{"compound": "ordered Hf0.75Ti0.25Sn2", "space_group": "No. 89", "method": "r²SCAN", "remark": "doubtful: the cell and its end members may not have kept one structure", "energy of mixing from HfSn2 and TiSn2 in the I4/mcm structure [meV/atom]": 2.956}